Relaxed structures from a DFT study of a Ge dangling bond (backed by two Ge and one O) near the interface of SiO2 on Ge(001)

They can include metastable forms and reference structures, such as a clean host or a free molecule. Learned potentials proposed many of the starting structures, and made any amorphous part.

A periodic cell (Ge192H7O142Si60, charge +1), relaxed in HSE06:
401
Lattice="11.3532 11.3532 0 -11.3532 11.3532 0 -0.0758 -0.4005 28.642" pbc="T T T"
O -0.029 5.693 0.379
O -5.722 11.205 0.377
O 5.629 11.207 0.373
O -0.026 17.048 0.379
Ge -1.515 10.11 0.631
Ge 9.847 10.109 0.626
Ge -4.427 6.868 0.808
Ge -4.423 18.221 0.803
Ge -1.08 4.372 0.89
Ge -1.074 15.724 0.892
Ge 3.652 3.679 1.043
Ge -6.848 10.033 1.049
Ge 4.505 10.035 1.049
Ge -4.663 12.451 1.044
Ge 6.687 12.456 1.034
Ge 3.655 15.033 1.043
Ge 1.138 6.784 1.128
Ge -9.356 13.192 1.098
Ge 2 13.194 1.1
Ge 1.142 18.138 1.126
Ge -0.185 8.568 2.148
Ge -0.18 19.922 2.147
Ge -2.923 5.463 2.159
Ge -2.918 16.819 2.157
Ge 0.051 2.724 2.3
Ge -5.711 8.323 2.329
Ge 5.646 8.325 2.325
Ge -2.914 11.254 2.271
Ge 8.442 11.258 2.258
Ge 0.055 14.077 2.303
Ge 2.717 5.46 2.416
Ge -8.509 11.28 2.366
Ge 2.846 11.281 2.367
Ge -5.891 14.072 2.365
Ge 5.461 14.07 2.366
Ge 2.718 16.813 2.416
Ge -1.545 7.02 3.577
Ge 1.32 9.832 3.641
Ge -1.542 18.376 3.576
Ge 1.321 21.185 3.643
Ge 4.181 6.934 3.715
Ge -4.262 9.762 3.718
Ge 7.096 9.766 3.711
Ge -1.466 12.67 3.655
Ge 9.884 12.669 3.653
Ge -4.331 15.463 3.653
Ge 7.019 15.459 3.655
Ge 4.179 18.285 3.719
Ge 1.319 4.115 3.871
Ge -7.139 12.615 3.873
Ge 4.215 12.616 3.875
Ge 1.322 15.469 3.873
Ge -0.142 5.616 5.105
Ge -2.881 8.351 5.141
Ge 2.732 8.389 5.08
Ge -0.064 11.24 5.101
Ge 11.286 11.24 5.101
Ge -2.906 14.063 5.091
Ge 8.443 14.058 5.093
Ge -5.725 16.883 5.114
Ge 5.627 16.88 5.117
Ge -0.139 16.972 5.105
Ge -2.879 19.71 5.138
Ge 2.731 19.74 5.083
Ge -5.692 11.17 5.173
Ge 5.666 11.172 5.172
Ge -8.587 14.042 5.233
Ge 2.77 14.043 5.236
Ge -1.527 4.16 6.516
Ge -4.325 6.949 6.541
Ge 1.324 6.982 6.535
Ge 7.029 6.954 6.537
Ge -7.185 9.773 6.53
Ge -1.463 9.795 6.529
Ge 4.172 9.776 6.526
Ge -4.289 12.629 6.55
Ge -1.522 15.518 6.519
Ge 1.323 18.335 6.54
Ge -1.465 21.15 6.534
Ge 1.326 1.271 6.58
Ge 1.329 12.624 6.581
Ge 7.062 12.627 6.561
Ge -7.139 15.481 6.569
Ge 4.216 15.478 6.577
Ge -0.098 2.733 7.932
Ge 2.762 5.55 7.949
Ge -5.764 8.355 7.94
Ge 5.593 8.361 7.939
Ge -0.089 14.09 7.934
Ge -2.927 5.536 7.979
Ge -0.068 8.392 7.989
Ge -8.597 11.194 7.965
Ge -2.886 11.202 7.958
Ge 2.763 11.198 7.965
Ge 8.467 11.201 7.971
Ge -5.728 14.044 7.974
Ge 5.624 14.044 7.989
Ge -2.924 16.898 7.977
Ge 2.763 16.903 7.954
Ge -0.068 19.747 7.992
Ge -4.347 9.781 9.346
Ge -1.48 12.653 9.344
Ge 1.34 4.118 9.364
Ge -1.499 6.952 9.393
Ge 4.188 6.958 9.368
Ge 1.353 9.808 9.407
Ge 7.005 9.78 9.361
Ge -7.169 12.614 9.371
Ge 4.181 12.613 9.388
Ge 9.87 12.656 9.357
Ge -4.324 15.473 9.396
Ge 1.35 15.469 9.375
Ge 7.032 15.47 9.411
Ge -1.504 18.314 9.401
Ge 4.187 18.307 9.378
Ge 1.346 21.162 9.416
Ge -0.084 -0.088 10.803
Ge 2.746 2.669 10.783
Ge -0.063 5.529 10.804
Ge 5.596 5.537 10.797
Ge -2.951 8.374 10.789
Ge 2.789 8.38 10.788
Ge 8.408 8.382 10.815
Ge -5.757 11.183 10.789
Ge 5.6 11.188 10.804
Ge -0.075 11.269 10.787
Ge -2.9 14.028 10.78
Ge 2.755 14.031 10.814
Ge 8.456 14.031 10.8
Ge -0.059 16.889 10.8
Ge 5.592 16.886 10.812
Ge 2.786 19.734 10.792
Ge -1.528 9.845 12.142
Ge -1.464 4.07 12.215
Ge 4.17 4.094 12.169
Ge -4.366 6.972 12.245
Ge 1.378 6.97 12.181
Ge -7.172 9.789 12.245
Ge 4.179 9.783 12.246
Ge 9.802 9.874 12.186
Ge -4.315 12.595 12.177
Ge 7.036 12.599 12.199
Ge -1.47 15.419 12.194
Ge 4.197 15.434 12.217
Ge 1.37 18.329 12.187
Ge 1.344 1.281 12.269
Ge 6.983 6.959 12.251
Ge 1.33 12.631 12.28
Ge -0.064 8.471 13.491
Ge -0.069 19.834 13.495
Ge -2.921 5.492 13.564
Ge 2.786 5.517 13.588
Ge -5.754 13.993 13.553
Ge 5.636 13.989 13.621
Ge -2.886 16.844 13.566
Ge 2.781 16.877 13.585
Ge -0.079 2.672 13.721
Ge -5.803 8.377 13.714
Ge 5.566 8.377 13.712
Ge -8.617 11.165 13.69
Ge -2.94 11.192 13.653
Ge 2.746 11.183 13.687
Ge 8.392 11.226 13.712
Ge -0.085 14.065 13.726
Ge -1.424 6.958 14.801
Ge -1.44 18.338 14.817
Ge -4.284 4.06 15.014
Ge -7.19 12.636 15.033
Ge -4.353 15.44 14.951
Ge 1.321 4.203 15.065
Ge 4.121 6.942 15.095
Ge 1.351 9.72 15.096
Ge -4.335 9.763 15.132
Ge -1.451 12.52 15.134
Ge 4.174 12.611 15.057
Ge 1.324 15.566 15.076
Ge 4.104 18.296 15.104
Ge 1.318 21.089 15.119
Ge 6.963 9.787 15.154
Ge 9.835 12.613 15.168
Ge 0.37 6.16 16.218
Ge 0.336 17.502 16.224
Ge 3.025 3.005 16.32
Ge -2.627 8.425 16.278
Ge -3.131 13.822 16.337
Ge 3.023 14.342 16.312
Ge 5.455 16.656 16.33
Ge -2.67 19.809 16.272
Ge -2.565 3.056 16.435
Ge 5.453 5.312 16.36
Ge 2.23 7.83 16.36
Ge 2.203 19.184 16.367
Ge -0.301 10.839 16.549
Ge 10.997 10.898 16.52
Ge -5.725 11.312 16.479
H -1.475 4.124 16.574
Ge 5.531 11.24 16.556
O -1.435 20.904 16.848
O 4.245 4.149 16.899
O -1.429 9.542 16.897
O 4.206 15.533 16.861
O -4.547 12.622 17.193
O 6.623 12.356 17.376
O -3.1 7.591 17.743
O -0.562 17.292 17.747
O -4.999 5.729 17.802
O -0.486 6.043 17.775
H 2.526 8.182 17.816
O -4.92 17.034 17.794
O -3.099 18.976 17.754
H 2.525 19.532 17.82
O 2.43 2.338 17.854
O 4.607 10.429 17.852
O -6.518 10.655 17.928
O 2.424 13.696 17.852
O -2.982 2.711 18.125
O -5.62 8.195 18.097
O -2.932 14.167 18.087
O -0.054 -0.023 18.215
O 5.703 8.088 18.157
O -0.007 11.323 18.231
Si -4.455 7.105 18.449
Si 6.931 7.071 18.468
Si 7.039 13.3 18.624
Si -4.244 13.406 18.681
O 1.269 4.51 18.758
O 1.242 15.852 18.768
Si 5.178 9.386 18.958
Si -6.099 9.465 18.965
O 5.883 14.35 18.983
O -5.435 14.383 19.047
Si 2.227 3.281 19.147
Si 2.232 14.645 19.143
Si 0.157 5.593 19.185
Si 0.105 16.917 19.168
O -2.346 10.641 19.348
O 8.95 10.633 19.34
Si 10.551 10.761 19.541
O 3.587 3.963 19.648
Si -0.743 10.757 19.566
O 3.586 15.347 19.627
O -4.851 9.94 19.846
O 6.424 9.998 19.751
O 0.761 18.244 19.826
O 0.827 6.887 19.89
O -7.276 8.984 19.94
O -0.27 9.265 19.937
O -4.088 12.421 19.909
O -0.322 20.625 19.923
O -4.131 7.04 20.048
O 4.067 8.894 20.001
O 7.261 12.466 19.979
O -0.937 4.909 20.132
Si 5.075 15.102 20.137
O -0.977 16.251 20.142
O -4.064 18.351 20.063
Si -3.649 10.901 20.244
Si 7.638 10.921 20.224
Si -6.287 15.132 20.186
O 1.658 2.42 20.384
O 1.68 13.78 20.388
O 5.627 16.549 20.502
O -5.752 16.593 20.512
O -0.493 0.416 20.764
Si 0.521 8.187 20.802
O -0.456 11.757 20.799
Si 0.496 19.543 20.753
O -1.804 2.653 21.243
Si -4.46 5.9 21.164
O -1.809 13.973 21.24
Si -4.453 17.24 21.184
O 1.872 20.249 21.236
Si -1.762 4.265 21.35
O -3.251 4.849 21.285
Si -7.937 8.451 21.316
O 1.878 8.889 21.332
O -3.294 16.128 21.306
Si 3.417 8.416 21.392
Si -1.784 15.59 21.36
O 3.407 18.178 21.437
O 3.389 6.795 21.532
O 5.068 14.301 21.541
O -6.264 14.34 21.589
O -3.385 10.708 21.804
O 7.886 10.652 21.786
O 1.722 15.95 21.833
Si -0.903 1.473 21.904
Si 1.638 2.919 21.928
O 1.713 4.562 21.862
Si -0.874 12.829 21.927
Si 1.652 14.306 21.922
O -0.265 7.67 22.123
O -0.24 19.02 22.102
Si 2.728 17.093 22.447
Si 2.688 5.707 22.517
O 0.37 2.194 22.583
O -7.168 9.134 22.563
O 4.201 9.115 22.619
O 0.382 13.588 22.582
O -1.028 4.631 22.748
O -4.849 6.416 22.656
O 6.514 6.405 22.673
O -8.468 13.799 22.821
O 2.884 13.845 22.838
O -1.048 15.961 22.751
Si 4.275 14.658 22.908
Si -7.097 14.639 22.951
O 9.685 12.036 23.089
O -1.623 12.063 23.14
O 3.934 16.235 23.113
O 3.888 4.848 23.197
Si 8.199 11.427 23.169
Si -3.109 11.454 23.21
O -4.138 12.678 23.413
O 7.189 12.664 23.384
O 1.775 6.579 23.526
O -6.46 11.525 23.546
O 1.843 17.977 23.471
Si 0.378 7.411 23.593
O 4.853 11.545 23.558
Si 0.426 18.77 23.563
Si -6.983 10.039 23.893
Si 4.35 10.058 23.927
O 5.152 14.126 24.129
Si -1.432 5.17 24.21
O -3.016 5.37 24.152
Si -4.281 6.343 24.181
O 0.634 8.857 24.247
Si -5.524 12.642 24.236
Si 5.813 12.66 24.219
O -6.22 14.091 24.163
Si -1.406 16.528 24.215
O -2.981 16.777 24.175
Si -4.279 17.702 24.203
O 0.662 20.216 24.225
O -3.349 10.385 24.386
O 7.979 10.385 24.375
O -0.662 6.562 24.479
O -0.585 17.894 24.458
O -3.799 7.827 24.554
O 7.503 7.842 24.587
O -8.419 10.215 24.593
O 2.901 10.228 24.601
O -5.84 9.408 24.861
O 5.487 9.454 24.919
Si -4.247 9.26 25.123
Si 7.082 9.287 25.145
Si -9.692 9.527 25.291
Si 1.637 9.529 25.303
O -1.128 4.151 25.429
O -5.213 5.755 25.39
O -1.12 15.505 25.434
O -5.206 17.075 25.394
O -5.24 12.364 25.808
O 6.093 12.39 25.793
O -3.044 13.802 26.076
O 8.295 13.814 26.071
O 2.229 8.352 26.241
O -10.53 10.597 26.179
O 0.797 10.594 26.194
O 2.239 19.701 26.234
Si -2.154 3.7 26.598
H -1.751 7.885 26.639
Si -2.143 15.045 26.603
H -1.757 19.255 26.621
O -3.858 9.299 26.701
O 7.501 9.334 26.715
Si -4.816 4.998 26.788
Si -4.463 13.411 26.77
Si 6.871 13.431 26.758
O 6.009 14.817 26.843
Si -4.81 16.329 26.798
O -3.188 4.928 26.942
O -5.333 14.792 26.857
O -3.182 16.266 26.951
Si -2.72 8.513 27.56
Si 8.634 8.521 27.555
Si 2.438 8.359 27.834
Si -10.534 10.867 27.779
Si 0.811 10.869 27.793
Si 2.444 19.709 27.828
O -1.425 3.24 27.953
O -1.41 14.586 27.955
O 5.942 5.747 28.096
O -5.413 5.767 28.089
O -9.682 12.207 28.069
O 1.668 12.207 28.072
H 3.925 3.632 28.247
O -7.408 8.778 28.22
O 3.941 8.779 28.222
O -4.143 12.814 28.217
O 7.185 12.833 28.207
H 3.93 14.988 28.247
O 2.034 6.918 28.396
O 2.037 18.27 28.392
O -9.88 9.521 28.454
O 1.468 9.522 28.464
O -0.605 11.027 28.547
O 10.751 11.021 28.525
O -3.332 7.473 28.614
O -3.337 18.818 28.588

A periodic cell (Ge192H7O142Si60, net moment 1 μB), relaxed in HSE06:
401
Lattice="11.3532 11.3532 0 -11.3532 11.3532 0 -0.0758 -0.4005 28.642" pbc="T T T"
O -0.024 5.697 0.377
O -5.719 11.208 0.372
O 5.633 11.209 0.376
O -0.024 17.049 0.377
Ge -1.516 10.111 0.628
Ge 9.839 10.109 0.632
Ge -4.421 6.866 0.799
Ge -4.423 18.219 0.801
Ge -1.076 4.374 0.887
Ge -1.076 15.728 0.889
Ge 3.653 3.682 1.041
Ge -6.848 10.037 1.043
Ge -4.664 12.456 1.04
Ge 6.691 12.457 1.041
Ge 3.654 15.036 1.043
Ge 1.14 6.786 1.133
Ge 4.508 10.038 1.051
Ge -9.354 13.193 1.093
Ge 2 13.195 1.098
Ge 1.14 18.138 1.134
Ge -0.184 8.572 2.149
Ge -2.919 5.466 2.156
Ge -2.919 16.821 2.158
Ge -0.182 19.925 2.151
Ge 0.055 2.727 2.298
Ge -5.707 8.326 2.319
Ge 5.648 8.326 2.324
Ge -2.912 11.261 2.266
Ge 8.442 11.261 2.268
Ge 0.055 14.081 2.301
Ge 2.719 5.461 2.419
Ge -8.506 11.283 2.364
Ge 2.847 11.284 2.368
Ge -5.891 14.075 2.365
Ge 5.464 14.075 2.366
Ge 2.719 16.814 2.421
Ge -1.544 7.024 3.577
Ge 1.322 9.836 3.643
Ge -1.542 18.378 3.579
Ge 1.324 21.19 3.643
Ge 4.184 6.936 3.716
Ge -4.261 9.766 3.713
Ge 7.095 9.767 3.716
Ge -1.465 12.674 3.654
Ge 9.89 12.675 3.654
Ge -4.33 15.465 3.654
Ge 7.024 15.466 3.655
Ge 4.184 18.291 3.715
Ge 1.322 4.116 3.873
Ge -7.138 12.619 3.873
Ge 4.217 12.62 3.875
Ge 1.322 15.47 3.875
Ge -0.138 5.62 5.105
Ge -2.88 8.359 5.14
Ge 2.735 8.393 5.08
Ge -0.063 11.245 5.102
Ge 11.292 11.246 5.102
Ge -2.903 14.068 5.093
Ge 8.451 14.068 5.092
Ge -5.722 16.887 5.117
Ge 5.632 16.888 5.116
Ge -0.138 16.975 5.107
Ge -2.878 19.712 5.142
Ge 2.737 19.747 5.081
Ge -5.689 11.175 5.172
Ge 5.666 11.176 5.173
Ge -8.583 14.046 5.236
Ge 2.771 14.047 5.237
Ge -1.521 4.17 6.523
Ge -4.322 6.957 6.543
Ge 1.326 6.987 6.535
Ge 7.031 6.956 6.542
Ge -7.181 9.78 6.532
Ge -1.463 9.802 6.532
Ge 4.172 9.78 6.53
Ge -1.521 15.522 6.522
Ge 1.328 18.342 6.536
Ge -1.461 21.156 6.532
Ge 1.33 1.276 6.585
Ge -4.287 12.634 6.551
Ge 1.33 12.629 6.583
Ge 7.069 12.635 6.551
Ge -7.135 15.485 6.574
Ge 4.219 15.486 6.574
Ge -0.088 2.742 7.939
Ge -5.759 8.365 7.945
Ge 5.594 8.365 7.942
Ge -0.088 14.096 7.938
Ge -2.921 5.55 7.984
Ge 2.764 5.556 7.951
Ge -0.065 8.398 7.988
Ge -8.591 11.203 7.971
Ge -2.883 11.211 7.963
Ge 2.762 11.203 7.968
Ge 8.471 11.213 7.963
Ge -5.722 14.05 7.979
Ge 5.634 14.052 7.978
Ge -2.921 16.903 7.983
Ge 2.767 16.912 7.951
Ge -0.063 19.754 7.989
Ge 1.352 4.125 9.375
Ge -1.497 6.969 9.404
Ge 4.187 6.962 9.373
Ge -4.344 9.794 9.355
Ge 1.349 9.814 9.411
Ge 7.01 9.794 9.351
Ge -7.162 12.622 9.381
Ge 4.193 12.622 9.376
Ge -1.48 12.663 9.352
Ge 9.874 12.663 9.355
Ge -4.318 15.476 9.405
Ge 1.354 15.48 9.372
Ge 7.035 15.478 9.408
Ge -1.496 18.323 9.4
Ge 4.189 18.315 9.377
Ge 1.349 21.169 9.416
Ge -0.079 -0.079 10.801
Ge 2.767 2.683 10.802
Ge -0.057 5.542 10.807
Ge 5.596 5.54 10.801
Ge -8.564 8.389 10.794
Ge -2.942 8.401 10.806
Ge 2.79 8.389 10.79
Ge 8.413 8.401 10.8
Ge -5.749 11.197 10.804
Ge 5.603 11.195 10.798
Ge -0.079 11.273 10.794
Ge -2.892 14.039 10.796
Ge 2.771 14.039 10.794
Ge 8.461 14.04 10.799
Ge -0.056 16.895 10.803
Ge 5.598 16.895 10.808
Ge -1.46 4.081 12.214
Ge 4.202 4.092 12.207
Ge -4.364 6.983 12.24
Ge 1.378 6.983 12.188
Ge 6.988 6.982 12.227
Ge -7.172 9.796 12.248
Ge 4.182 9.795 12.245
Ge -1.542 9.885 12.183
Ge 9.809 9.88 12.183
Ge -4.307 12.607 12.198
Ge 7.042 12.603 12.194
Ge -1.459 15.434 12.208
Ge 4.202 15.443 12.208
Ge 1.377 18.334 12.19
Ge 1.347 1.29 12.267
Ge 1.352 12.642 12.252
Ge -0.066 8.488 13.496
Ge -2.918 16.862 13.546
Ge -0.067 19.838 13.499
Ge -2.914 5.507 13.559
Ge 2.792 5.53 13.587
Ge -5.711 13.997 13.612
Ge 5.638 13.993 13.61
Ge 2.79 16.88 13.589
Ge -0.072 2.686 13.719
Ge -5.793 8.385 13.712
Ge 5.564 8.381 13.702
Ge -8.612 11.184 13.69
Ge -2.951 11.24 13.718
Ge 2.741 11.189 13.681
Ge 8.397 11.231 13.71
Ge -0.064 14.036 13.701
Ge -1.437 6.983 14.808
Ge -1.449 18.332 14.8
Ge -4.282 4.066 14.995
Ge -7.176 12.624 15.047
Ge 4.173 12.621 15.048
Ge -4.264 15.429 15.004
Ge 1.326 4.218 15.063
Ge 4.128 6.948 15.098
Ge 1.33 9.75 15.105
Ge 6.964 9.787 15.147
Ge 1.323 15.556 15.057
Ge 4.118 18.301 15.105
Ge 1.328 21.095 15.114
Ge -1.511 1.268 15.165
Ge -4.386 9.794 15.152
Ge -1.487 12.643 15.174
Ge 0.367 6.178 16.21
Ge 0.333 17.494 16.204
Ge 3.038 3.012 16.302
Ge 5.481 5.307 16.336
Ge 2.23 7.852 16.347
Ge -2.661 8.46 16.265
Ge 3.032 14.358 16.308
Ge 5.473 16.658 16.333
Ge -2.666 19.807 16.266
Ge -2.566 3.066 16.423
Ge 2.202 19.179 16.356
Ge -0.342 10.906 16.518
Ge 11.003 10.899 16.515
Ge 5.532 11.248 16.545
Ge -5.811 11.264 16.549
Ge -2.485 14.502 16.456
H -1.478 4.135 16.565
O -1.443 9.576 16.84
O -1.439 20.913 16.84
O 4.232 4.183 16.879
O 4.221 15.538 16.875
O -4.719 12.379 17.375
O 6.628 12.356 17.374
O -3.094 7.628 17.748
O -0.542 17.307 17.747
O 2.43 2.348 17.835
O -4.93 5.698 17.786
O -0.485 6.042 17.77
H 2.526 8.187 17.808
O 4.604 10.448 17.847
O -6.743 10.46 17.846
O 2.436 13.697 17.847
O -4.925 17.052 17.791
O -3.094 18.985 17.755
H 2.506 19.515 17.815
O -2.991 2.731 18.115
O -5.641 8.12 18.128
O 5.712 8.114 18.143
O -2.952 14.081 18.118
O -0.06 -0.026 18.215
O -0.051 11.329 18.219
Si -4.429 7.086 18.452
Si 6.928 7.085 18.461
Si -4.285 13.315 18.619
Si 7.042 13.303 18.619
O 1.287 4.525 18.753
O 1.251 15.849 18.767
Si -6.174 9.405 18.941
Si 5.174 9.401 18.95
O 5.874 14.331 18.999
O -5.434 14.361 19.009
Si 2.232 3.282 19.133
Si 2.229 14.633 19.143
Si 0.16 5.592 19.177
Si 0.118 16.917 19.166
O 8.952 10.603 19.346
O -2.389 10.589 19.354
Si -0.788 10.743 19.542
Si 10.554 10.745 19.538
O 3.592 3.933 19.667
O -4.937 10.019 19.748
O 3.578 15.325 19.657
O 6.408 10.019 19.758
O 0.776 18.232 19.845
O 0.823 6.886 19.89
O -0.274 9.263 19.918
O -0.303 20.613 19.917
O -7.284 8.899 19.979
O 4.061 8.898 19.986
O -4.044 12.467 19.964
O 7.292 12.47 19.971
O -0.934 4.903 20.123
O -4.095 7.019 20.053
Si 5.075 15.095 20.149
O -0.97 16.248 20.132
O -4.082 18.367 20.061
Si -3.704 10.916 20.218
Si 7.641 10.92 20.221
Si -6.259 15.102 20.156
O 1.626 2.42 20.356
O 1.657 13.761 20.376
O 5.628 16.549 20.489
O -5.744 16.574 20.491
O -0.495 0.394 20.768
Si 0.514 8.192 20.79
O -0.492 11.747 20.772
Si 0.496 19.532 20.766
O -1.791 2.64 21.233
Si -4.451 5.883 21.16
O -1.807 13.982 21.243
Si -4.462 17.239 21.169
Si -1.756 4.252 21.339
O -3.253 4.819 21.287
O 1.874 8.888 21.324
O -3.282 16.155 21.303
O 1.864 20.225 21.283
Si -7.949 8.404 21.356
Si 3.412 8.41 21.374
Si -1.782 15.594 21.352
O 3.386 6.788 21.506
O 3.379 18.134 21.484
O -6.227 14.33 21.577
O 5.084 14.313 21.565
O 1.703 4.555 21.849
O -3.476 10.653 21.785
O 7.884 10.655 21.786
Si -0.895 1.461 21.901
Si 1.636 2.911 21.901
Si -0.902 12.809 21.907
Si 1.634 14.262 21.918
O 1.696 15.907 21.854
O -0.269 7.677 22.117
O -0.266 19.013 22.104
Si 2.688 5.698 22.491
Si 2.688 17.051 22.483
O 0.38 2.18 22.576
O -7.177 9.092 22.599
O 4.2 9.099 22.606
O 0.37 13.535 22.58
O -1.028 4.619 22.741
O -4.85 6.392 22.654
O 6.498 6.4 22.662
O -1.044 15.965 22.746
O -8.455 13.787 22.769
O 2.882 13.797 22.813
Si -7.086 14.629 22.916
Si 4.258 14.631 22.921
O -1.669 12.024 23.095
O 9.687 12.035 23.091
O 3.888 4.837 23.166
Si -3.158 11.419 23.17
Si 8.202 11.425 23.169
O 3.892 16.197 23.158
O -4.166 12.657 23.4
O 7.191 12.661 23.395
O 1.782 6.574 23.504
O 1.79 17.935 23.497
Si 0.384 7.406 23.579
O -6.482 11.503 23.559
O 4.869 11.518 23.56
Si 0.388 18.757 23.569
Si -7 10.018 23.914
Si 4.36 10.031 23.918
O 5.127 14.093 24.147
Si -1.426 5.162 24.202
O -3.009 5.367 24.153
Si -4.284 6.326 24.179
O 0.641 8.847 24.246
Si -5.544 12.63 24.231
Si 5.814 12.64 24.228
O -6.241 14.078 24.153
Si -1.429 16.518 24.207
O -3.011 16.734 24.163
Si -4.289 17.688 24.188
O 0.641 20.202 24.232
O -3.378 10.367 24.369
O 7.983 10.375 24.37
O -0.651 6.552 24.468
O -0.643 17.903 24.462
O -3.82 7.812 24.561
O 7.526 7.822 24.57
O -8.439 10.201 24.606
O 2.915 10.206 24.6
O -5.86 9.396 24.891
O 5.498 9.418 24.904
Si -4.262 9.25 25.125
Si 7.095 9.264 25.131
Si -9.715 9.513 25.297
Si 1.645 9.517 25.301
O -1.123 4.144 25.423
O -5.215 5.727 25.384
O -1.128 15.501 25.429
O -5.219 17.085 25.392
O -5.253 12.365 25.805
O 6.103 12.371 25.802
O -3.053 13.802 26.072
O 8.303 13.802 26.072
O 2.229 8.342 26.245
O -10.55 10.584 26.185
O 0.81 10.589 26.189
O 2.215 19.687 26.242
Si -2.147 3.692 26.594
H -1.738 7.897 26.63
Si -2.152 15.045 26.598
H -1.737 19.252 26.632
O -3.854 9.298 26.698
O 7.507 9.312 26.703
Si -4.813 4.982 26.787
Si -4.474 13.414 26.762
Si 6.882 13.416 26.762
O -5.342 14.797 26.846
O 6.016 14.8 26.849
Si -4.818 16.334 26.792
O -3.184 4.917 26.938
O -3.19 16.268 26.944
Si -2.713 8.511 27.553
Si 8.641 8.514 27.556
Si 2.442 8.358 27.837
Si -10.542 10.864 27.784
Si 0.814 10.866 27.787
Si 2.438 19.709 27.833
O -1.414 3.24 27.949
O -1.418 14.591 27.952
O 5.939 5.749 28.094
O -5.409 5.756 28.086
O -9.687 12.203 28.065
O 1.668 12.206 28.07
H 3.926 3.637 28.245
O -7.413 8.791 28.209
O 3.944 8.786 28.22
O -4.152 12.823 28.212
O 7.202 12.821 28.211
H 3.927 14.991 28.247
O 2.045 6.919 28.407
O 2.048 18.271 28.41
O -9.888 9.518 28.46
O 1.47 9.521 28.463
O -0.607 11.023 28.533
O 10.745 11.023 28.534
O -3.322 7.455 28.591
O -3.33 18.806 28.584
